First-principles data

formula; system; functional; remark; result
amorphous HfO2 with 6.7 OH per nm²; "reaction [C4H9S]* + Y(MeCp)3 → MeCp* + [C4H9S]Y(MeCp)2 (Y(MeCp)3 = tris(methylcyclopentadienyl)yttrium) at a full inhibitor layer of butanethiol (bound by BuSH + OH* → C4H9S* + H2O; 3.3 per nm²), 1.19 nm² cell"; rev-vdW-DF2//r²SCAN+rVV10; "not checked against measurements; crowded by its periodic images; from a constrained structure, not a true saddle; one patch of a glass that a learned potential made"; E_a from the adsorbed state 1.44 eV
clean Ru(0001); "bis(ethylcyclopentadienyl)ruthenium adsorbed on a full inhibitor layer of (diethylamino)trimethylsilane (bound by SiMe3(NEt2) → SiC7H18N* + ½ H2; 1.9 per nm²), less one molecule per cell,, 1.57 nm² cell, gas at 10 Pa"; transition-state theory on optB88-vdW//r²SCAN+rVV10; "not checked against measurements; the inhibitors move aside, over an unknown barrier; with estimated vibrations"; log10 θ_eq of the intact molecule at 250 °C, neglecting reactions 0.0
bare TiN(100); "reaction C6H13S* + H2 → HexSH + H* at a full inhibitor layer of hexanethiol (bound by HexSH → C6H13S* + ½ H2; 5.6 per nm²), 1.78 nm² cell, gas at 10 Pa"; transition-state theory on optB88-vdW//r²SCAN+rVV10; "r2SCAN+rVV10 missed its lab check on layers' densities and losses; a higher saddle may lie on the way; with estimated vibrations"; "log10 of net reaction events per site per second at 150 °C, disregarding competing reactions -20.2; log10 of net reaction events per site per second at 250 °C, disregarding competing reactions -14.5; log10 of net reaction events per site per second at 350 °C, disregarding competing reactions -10.6; log10 of net reaction events per site per second at 450 °C, disregarding competing reactions -7.9"
a-SiO₂ with a surface OH coverage of 4.1 per nm²; "reaction O-[C5H10F3Si]* + MoO2Cl2 → O-MoOCl2(O[C5H10F3Si])* at a full inhibitor layer of (dimethylamino)dimethyl(3,3,3-trifluoropropyl)silane (bound by SiMe2(C2H4CF3)(NMe2) + H* → SiC5H10F3* + C2H7N; 2.1 per nm²), 1.45 nm² cell, gas at 10 Pa"; transition-state theory on rev-vdW-DF2//r²SCAN+rVV10; "not checked against measurements; an unconfirmed saddle; one patch of a glass that a learned potential made; the product can fall back, so it assumes a further step that takes 1 s; the slab has a lower form; with estimated vibrations"; "log10 of net reaction events per site per second at 250 °C, disregarding competing reactions -16.3; log10 of net reaction events per site per second at 400 °C, disregarding competing reactions -13.5; log10 of net reaction events per site per second at 550 °C, disregarding competing reactions -13.5"